DFT results

We ran r2SCAN meta-GGA on CuNbO3 [C2/m, #12] (+1% [001] uniaxial strain) and found that its E(ε) − E(0) is 0.206 meV per atom and its uniaxial tensile stress (negative in compression) is 0.802 GPa.
We ran HSE06+D3 on SeO2 [Pmc21] (+1.5% biaxial strain in the (100) plane, other dimensions held) and found that its mean nearest-neighbour distance is 1.675 Å and its distance from O to its farthest first-shell neighbor is 1.792 Å.
We ran r2SCAN meta-GGA on ε-Bi2O3 [Pccn, #56] (+2% [100] uniaxial strain) and found that its threshold energy for strong absorption (10 per micrometer) is 3.559 eV, its R(589 nm) is 17.37 %, its 589 nm refractive index is 2.429, its Im(ñ) at 589 nm is 0.000, its 193 nm refractive index is 2.127 and its Im(ñ) at 193 nm is 1.493. Experiment gives unstrained Bi2O3 (cubic) a refractive index of 2.42 (at 589 nm).
When Pb3MgTeSSe2 [C2/m, #12] is calculated with SOGGA (remark: doubtful: it includes the strain energy of another functional's geometry), the formation energy per atom is -0.57 eV/atom.
We ran PET-MAD-S 1.6 (machine-learned potential) on MgRuCuZn [Pmmm] (+3.6% biaxial strain in the (001) plane, other dimensions held) and found that its E(ε) − E(0) is 30.54 meV per atom and its mean in-plane stress σ_∥ (positive = tensile) is 9.119 GPa.
When A15 V3Co (-1% (110) biaxial strain) is calculated with HISS, the average volume per atom is 11.8 Å³/atom.
When Cr3P4 [Immm, #71] is calculated with r2SCAN meta-GGA, the electronic density of states near the Fermi level (within about 0.2 eV) is 0.405 states/eV per atom.
We ran DFT-LDA on TaNb2Co8Al [R3m, #160] (+1% [0001] uniaxial strain) and found that its computed band gap is 0.00 eV.
We ran HSE06 hybrid DFT on Ba2Nb5O9 [P4/mmm] (+1% biaxial strain in the (001) plane) and found that its computed band gap is 0.00 eV.
When La2PbI2 [R-3m, #166] (-0.5% (001) biaxial strain) is calculated with GW (G0W0 from r2SCAN), the computed band gap is 0.55 eV.
When SrPdBi2O6 [R3] is calculated with rSCAN, the orientationally averaged effective hole mass (harmonic average) is 5.077 m_e.
We ran DFT-LDA on Ag2CdBr2I2 [P1] and found that its m_e* is 0.20 m_e.